Simulation summary

Crystal	System	Theory	Nearest-neighbor N-Rh distance (shortest) [Å]	net Bader charge of the N solute atom [e]	Δδ_n (normal expansion, relative to clean GB) [Å]
N at the Σ5 (210)[001] symmetric tilt grain boundary in fcc Rh	interstitial segregant, 6.19 atoms/nm² of boundary	r²SCAN	1.94	-0.89	0.42